gas-phase dissociative ionization e⁻ + AlH3(PMe3) → AlH3⁺ + PMe3 + 2 e⁻ / PBE0-D3(BJ)//ωB97X-D3(BJ) (remark: not checked against measurements) / thermochemical reaction threshold ΔE(0 K): 11.47 eV
platinum (Pt) in #225, in shear on (111) along [-1-12], other stresses relaxed / r2SCAN meta-GGA (remark: a lower, probably false magnetic state was set aside) / frequency of the softest non-translational phonon mode in a small supercell under 3.5% shear strain (negative values denote imaginary modes): 1.95 THz
surface reaction SiH$_3$Cl(a) → SiH$_2$Cl(a) + H(a) on the Si termination of hexagonal MoSi$_2$(10-11) / harmonic transition-state theory on r2SCAN+rVV10//rev-vdW-DF2 (remark: the same calculation in rev-vdW-DF2 missed its lab check on barriers; the saddle is mainly another motion than the bond's breaking; further bonds break past the saddle) / lg(k$_{fwd}$/s⁻¹) at 200 °C: 9.6 / lg(k$_{fwd}$/s⁻¹) at 300 °C: 10.0 / lg(k$_{fwd}$/s⁻¹) at 400 °C: 10.3 / log₁₀ of the surface reaction probability per collision from the gas phase at 300 °C: -2.2
molybdenum (Mo) in #229, aluminum on a lattice site / GGA-PBEsol (remark: this method missed its lab check) / ΔE$_f$ at a hydrostatic volume change ΔV/V$_0$ = -1.5%: -37 meV / ΔE$_f$ at a hydrostatic volume change ΔV/V$_0$ = +1.5%: 30 meV / strain-induced change in formation energy, (110) biaxial strain of -2%: -61 meV / strain-induced change in formation energy, (110) biaxial strain of +2%: 38 meV / formation energy change ΔE$_{form}$ (uniaxial stress ∥ [100], -1% strain): -15 meV / formation energy change ΔE$_{form}$ (uniaxial stress ∥ [100], +1% strain): 7 meV
reaction Rh(chd)* + O* → Rh(cyclo[CH2CHCHCHCHCH])* + OH* on Rh(211), chd: 1,3-cyclohexadiene / optB88-vdW//rev-vdW-DF2 (remark: this method puts whole depositions too far uphill) / Δ$_r$E for separately adsorbed species: -0.49 eV
structurally distorted (100)-oriented cubic TaN with a bare surface, Si atom (in C3H9Si; bonded to 3 C, and to N of the surface) of reacted SiHMe3 (split into C3H9Si (on N) and H (on Ta)), coverage 0.65 per nm² / r2SCAN ΔSCF on r2SCAN+rVV10 geometries (remark: its lab check passed, but had no case like this; the thin slab distorts; the surface is metastable, as it has a lower form; the slab is probably too thin, so it may be 0.4 eV off; other products may be lower) / Si 2p3/2 BE (vs. E$_F$, one-point calibration to experiment): 101.38 eV
gas-phase DEA reaction TiFCl$_2$ + e⁻ → TiFCl + Cl⁻ / B2GP-PLYP-D3(BJ)//ωB97X-D3(BJ) (remark: not checked against measurements) / thermochemical reaction threshold ΔE(0 K): 1.15 eV
the reaction SiCl2F* → SiCl2* + F* on Si-terminated C49-TiSi2(021) (axes a < c < b) / optB88-vdW//rev-vdW-DF2 (remark: the same calculation in rev-vdW-DF2 missed its lab check) / activation energy from the adsorbed reactant: 0.84 eV
Mo–Ag pair (neutral atoms, isolated), lowest electronic state found, the interaction energy over the bare nuclei's repulsion / scalar-relativistic r2SCAN (remark: not checked against measurements) / screening function at r = 2.2 Å: -1.37e-05 / screening function at r = 2.4 Å: -8.28e-05
reaction SrH$_2$(g) + e⁻ → SrH⁺(g) + H⁻(g) + e⁻ / CCSD(T)//ωB97X-D3(BJ) (remark: not checked against measurements) / thermochemical reaction threshold ΔE(0 K): 6.94 eV
YOsB$_4$ in #55, r2SCAN structure, axes c < a < b / r2SCAN meta-GGA / ballistic-limit conductance per cross-sectional area, current crossing the (111) plane: 0.242 ×10¹⁵ S/m²
a-InGaZnO$_4$, O atom (bonded to 3 Ga; 3.63 Å from the defect) at an O vacancy (charge 0; the missing O was bonded to 1 In and 2 Ga; nearest metals Ga at 1.6 Å, Ga at 1.8 Å, In at 2.3 Å, Zn at 2.9 Å and Zn at 3.0 Å) / r2SCAN meta-GGA (remark: not checked against measurements; a learned potential made the glass; with the core hole its sign may differ) / initial-state chemical shift of the O 1s binding energy from its mean in the defect-free film: 0.03 eV / O 1s binding energy shift in the initial-state approximation, relative to the same atom without the defect: -0.05 eV